Simulation summary

Q: What does transition-state theory on r²SCAN+rVV10 give for the reaction Si-O + NH3 → Si-NH2 + H-O of one molecule with one Si-O bond in low-density a-SiO2 (scission of a representative 1.63 Å bond, with 4 O around the attacked silicon and 2 Si subtending 136° at the leaving oxygen) (remark: not checked against measurements; the glass is a bond-switching model; no tunnelling or back reaction)?
A: The log10 of the prefactor in s⁻¹ (including the zero-point term, 25 °C) is 13.6, the log10 of the rate constant in s⁻¹ (once the molecule is beside the bond, 400 °C) is 0.3, the log10 of the rate per bond in s⁻¹ (in equilibrium with the gas at 1 bar, 400 °C) is -8.2, the log10 of the prefactor in s⁻¹ (including the zero-point term, 400 °C) is 13.0, the log10 of the rate constant in s⁻¹ (once the molecule is beside the bond, 900 °C) is 5.5 and the log10 of the rate per bond in s⁻¹ (in equilibrium with the gas at 1 bar, 900 °C) is -2.6.

Task: estimate the transition-state theory on r²SCAN+rVV10 result for the reaction Ta-O + CH3OH → Ta-OCH3 + H-O of one molecule with one Ta-O bond in amorphous Ta2O5 (at one 1.9 Å bond picked for a low transition state, with the attacked Ta bonded to 6 O, and the leaving O to 2 Ta at an angle of 130° to the bond) (remark: not checked against measurements; a learned potential made the glass; other bonds change too; the attacked bond doesn't fully break; no tunnelling or back reaction).
Answer: log10 of the prefactor in s⁻¹ (including the zero-point term, 25 °C) 14.8, log10 of the prefactor in s⁻¹ (including the zero-point term, 400 °C) 13.8 and log10 of the prefactor in s⁻¹ (including the zero-point term, 900 °C) 13.6

Task: estimate the transition-state theory on r²SCAN+rVV10 result for the reaction C-C + HBr → C-Br + H-C of one molecule with one C-C bond in a-C:H with a hydrogen content of 36 at.% (simulation cell C96H54) (at one 1.58 Å bond picked for a low transition state, with the attacked C bonded to 1 H and 2 C, and the leaving C to 4 C at angles of 91°, 113° and 133° to the bond) (remark: not checked against measurements; the glass is a bond-switching model; the highest of 2 saddles; no tunnelling or back reaction).
Answer: log10 of the prefactor in s⁻¹ (including the zero-point term, 25 °C) 13.4, log10 of the rate constant in s⁻¹ (once the molecule is beside the bond, 400 °C) 7.1, log10 of the rate per bond in s⁻¹ (in equilibrium with the gas at 1 bar, 400 °C) 4.0, log10 of the prefactor in s⁻¹ (including the zero-point term, 400 °C) 12.7, log10 of the rate constant in s⁻¹ (once the molecule is beside the bond, 900 °C) 9.3 and log10 of the rate per bond in s⁻¹ (in equilibrium with the gas at 1 bar, 900 °C) 4.9

Q: What does transition-state theory on r²SCAN+rVV10 give for the reaction Si-OH + HBr → Si-Br + H2O of one molecule with one Si-OH bond in non-crystalline SiO2 with 1 mol of OH per 6 mol of Si (simulation cell Si36O75H6) (at one typical 1.61 Å bond of the attacked SiO4 unit, leaving O attached to 1 H and 1 Si, its other bond at 120° to this one) (remark: not checked against measurements; the glass is a bond-switching model; rough, as the saddle's unstable mode wasn't resolved; leaves out any barrier to the bond's final parting; no tunnelling or back reaction)?
A: The log10 of the prefactor in s⁻¹ (including the zero-point term, 25 °C) is 11.9, the log10 of the rate constant in s⁻¹ (once the molecule is beside the bond, 400 °C) is 11.0, the log10 of the rate per bond in s⁻¹ (in equilibrium with the gas at 1 bar, 400 °C) is -3.1, the log10 of the prefactor in s⁻¹ (including the zero-point term, 400 °C) is 11.9, the log10 of the rate constant in s⁻¹ (once the molecule is beside the bond, 900 °C) is 11.4 and the log10 of the rate per bond in s⁻¹ (in equilibrium with the gas at 1 bar, 900 °C) is 0.0.

Task: estimate the transition-state theory on r²SCAN+rVV10 result for the reaction Si-C + HCl → Si-Cl + H-C of one molecule with one Si-C bond in a-SiOCN containing 11 at.% H (Si40O40N18C10H14 cell) (one typical bond, r = 1.88 Å, θ(Si–C–X) = 106°/107°/120°, nearest neighbors of attacked Si: 2 O and 2 C, of leaving C: 2 H and 2 Si) (remark: not checked against measurements; the glass is a bond-switching model; no tunnelling or back reaction).
Answer: log10 of the prefactor in s⁻¹ (including the zero-point term, 900 °C) 12.8

Task: estimate the transition-state theory on r²SCAN+rVV10 result for the reaction Si-O + H2 → Si-H + H-O of one molecule with one Si-O bond in non-crystalline SiOₓ of composition x = 1.75 (Si40O70 cell) (scissile bond of 1.63 Å chosen to give a low-energy product, attacked Si center 4-fold coordinated by O, departing O 2-fold by Si with a bond angle of 139°) (remark: not checked against measurements; the glass is a bond-switching model; no tunnelling or back reaction).
Answer: log10 of the prefactor in s⁻¹ (including the zero-point term, 900 °C) 9.6

Q: What does transition-state theory on r²SCAN+rVV10 give for the reaction Si-O + H2 → Si-H + H-O of one molecule with one Si-O bond in non-crystalline Hf2Si2O5N2 (attack on Si bonded to 2 O and 2 N at one representative 1.66 Å bond, displacing O bonded to 1 Si and 2 Hf at 92° and 97° to the breaking bond) (remark: not checked against measurements; a learned potential made the glass; other bonds change too; the highest of 2 saddles; no tunnelling or back reaction)?
A: The log10 of the prefactor in s⁻¹ (including the zero-point term, 25 °C) is 12.6, the log10 of the prefactor in s⁻¹ (including the zero-point term, 400 °C) is 12.4 and the log10 of the prefactor in s⁻¹ (including the zero-point term, 900 °C) is 12.3.

Q: What does transition-state theory on r²SCAN+rVV10 give for the reaction P=O + HCl → P(Cl)-OH of one molecule with one P=O bond in phosphosilicate glass with one P to eight Si (modelled as Si32P4O74) (at one 1.45 Å bond picked as typical, with the attacked P bonded to O at 1.45, O at 1.57, O at 1.57 and O at 1.58 Å, and the double bond's O to 1 P) (remark: not checked against measurements; the glass is a bond-switching model; no tunnelling or back reaction)?
A: The log10 of the prefactor in s⁻¹ (including the zero-point term, 900 °C) is 12.7.

Task: estimate the transition-state theory on r²SCAN+rVV10 result for the reaction Si-O + H2 → Si-H + H-O of one molecule with one Si-O bond in non-crystalline SiOₓ of composition x = 1.5 (Si44O66 cell) (cleavage of one 1.66 Å bond selected for a low-lying TS, attacked Si coordinated to 3 O and 1 Si, departing O to 2 Si, bond angle 121° at that O) (remark: not checked against measurements; the glass is a bond-switching model; no tunnelling or back reaction).
Answer: log10 of the prefactor in s⁻¹ (including the zero-point term, 25 °C) 11.7, log10 of the rate constant in s⁻¹ (once the molecule is beside the bond, 400 °C) -4.0, log10 of the rate per bond in s⁻¹ (in equilibrium with the gas at 1 bar, 400 °C) -8.2, log10 of the prefactor in s⁻¹ (including the zero-point term, 400 °C) 11.3, log10 of the rate constant in s⁻¹ (once the molecule is beside the bond, 900 °C) 2.3 and log10 of the rate per bond in s⁻¹ (in equilibrium with the gas at 1 bar, 900 °C) -1.8

Q: What does transition-state theory on r²SCAN+rVV10 give for the reaction Ge-Se + H2S → Ge-SH + H-Se of one molecule with one Ge-Se bond in non-crystalline GeSe2 (at one 2.39 Å bond picked as typical, with the attacked Ge bonded to 4 Se, and the leaving Se to 1 Se and 1 Ge at an angle of 102° to the bond) (remark: not checked against measurements; a learned potential made the glass; the highest of 3 saddles; no tunnelling or back reaction)?
A: The log10 of the prefactor in s⁻¹ (including the zero-point term, 25 °C) is 13.4, the log10 of the rate constant in s⁻¹ (once the molecule is beside the bond, 400 °C) is 8.0, the log10 of the prefactor in s⁻¹ (including the zero-point term, 400 °C) is 12.9, the log10 of the rate constant in s⁻¹ (once the molecule is beside the bond, 900 °C) is 9.9 and the log10 of the prefactor in s⁻¹ (including the zero-point term, 900 °C) is 12.7.